Calculated properties

Task: estimate the DFT (PBE) result for a (110)-oriented Sc$_3$InN$_4$ surface in P4/mmm (11.4-Å-thick slab).
Answer: calculated smallest direct gap 0.913 eV

Task: estimate the DFT-LDA result for a (100)-oriented In$_3$GaTe$_2$Se$_2$ surface in C2 (4.1-Å-thick slab) (remark: doubtful: it includes the strain energy of another functional's geometry).
Answer: γ$_{surf}$ 0.27 J/m^2

Task: estimate the PW91 result for a (010)-oriented BeNi$_3$Al$_2$ surface in Cmmm (6.0-Å-thick slab).
Answer: electron work function 4.49 eV

Q: What does DFT (PBE) give for WMoN$_2$ in P3m1 ((0001) biaxial strain, ε$_∥$ = +1%)?
A: The electronic density of states near the Fermi level (within about 0.4 eV) is 0.580 states/eV per atom.

Task: estimate the r2SCAN meta-GGA result for a (100)-oriented Ga$_2$AlSb$_3$ surface in Imm2 (6.5-Å-thick slab).
Answer: average nearest-neighbour interatomic distance 2.654 Å, slab thickness between the outermost nuclei 4.873 Å and minimum interatomic distance 2.639 Å

Q: What does DFT (PBEsol) give for a (001)-oriented MgCuAs surface in P4/nmm (6.2-Å-thick slab)?
A: The average nearest-neighbour interatomic distance is 2.644 Å, the slab thickness between the outermost nuclei is 3.741 Å and the minimum interatomic distance is 2.605 Å.

Q: What does r2SCAN meta-GGA give for a neutral Mg vacancy in MgZnO2 in Pmc21 (32-atom cell, from the pure elements)?
A: The E$_{form}$ is 8.93 eV.

Q: What does r2SCAN+D3(BJ)-ATM give for Sb$_{Sn}$ (site 3 of 3) in HfSn$_3$S$_8$ in Cm (sublattice concentration 1/6) (remark: doubtful: the moment doesn't fit the electron count, so bands are partly filled on this k-mesh)?
A: The net μ$_{spin}$ per cell is 0.556 Bohr magnetons and the largest on-site spin moment is 0.086 Bohr magnetons.

Q: What does TPSS give for a (010) film of zirconium(IV) oxide (approximately 8 Å thick)?
A: The CBM depth below vacuum is 1.42 eV.

Task: estimate the HSE06@PBE result for the (100) surface of InGaAlAs3 in Imm2 (8.2 Å film).
Answer: CBM depth below vacuum 3.75 eV

Q: What does r2SCAN+rVV10 give for TiOBr in Pmmn?
A: The heat of formation is -2.49 eV per atom.

Q: What does DFT (PBEsol) give for the (10-10) surface of HfZrN2 in R-3m (4.6 Å film)?
A: The γ$_{surf}$ is 2.89 J/m^2.

Q: What does HSE06@PBE give for WSeTe in P$\bar{3}$m1?
A: The calculated band gap E$_g$ is 1.06 eV.

Q: What does SCAN give for a (11$\bar{2}$0)-oriented MgCdSSe surface in P3m1 (8.4-Å-thick slab) (remark: doubtful: it includes the strain energy of another functional's geometry)?
A: The γ$_{surf}$ is 0.43 J/m^2.

Task: estimate the DFT (PBEsol) result for neutral V$_{W}$ in cubic tungstia (supercell of 32 atoms).
Answer: net μ$_{spin}$ per cell 6 Bohr magnetons and largest on-site spin moment 0.798 Bohr magnetons

Task: estimate the DFT (PBE) result for Ga$_4$AsN$_3$ in P$\bar{4}$3m.
Answer: cell volume per atom 14.3 A^3/atom

Q: What does DFT-LDA give for a sheet of Ge$_3$H (Cl substitution at the outermost H sites)?
A: The electron work function is 5.99 eV.

Q: What does DFT (PBEsol) give for a (0001)-oriented CrSi2-type tantalum digermanide surface (9.0-Å-thick slab)?
A: The γ$_{surf}$ is 2.03 J/m^2.

Q: What does DFT-LDA give for a sheet of diantimony triselenide in Pnma (2-layer-thick film)?
A: The electron effective mass is 0.19 m_e.

Q: What does r2SCAN meta-GGA give for neutral V$_{As}$ in Sn$_4$As$_3$P in Pm$\bar{3}$m (32-site supercell, all Δμ = 0 relative to the elemental phases)?
A: The E$_{form}$ is 1.21 eV.

Q: What does PBE+D3(BJ) give for a (010)-oriented GeSi$_2$N$_4$ surface in P2$_1$/m (4.4-Å-thick slab)?
A: The calculated smallest direct gap is 0.816 eV.

Q: What does DFT-LDA give for W$_{Zr}$ in Hf$_2$ZrC$_3$ in P$\bar{3}$m1 (sublattice concentration 1/4) (remark: doubtful: it includes the strain energy of another functional's geometry)?
A: The energy of substitution is 1.49 eV.

Task: estimate the r2SCAN meta-GGA result for a (11$\bar{2}$0)-oriented CdZnSe$_2$ surface in R3m (6.2-Å-thick slab).
Answer: γ$_{surf}$ 0.38 J/m^2

Q: What does DFT (PBE) give for a (010)-oriented Cd$_4$S$_3$Se surface in Cm (4.2-Å-thick slab)?
A: The CBM depth below vacuum is 3.80 eV.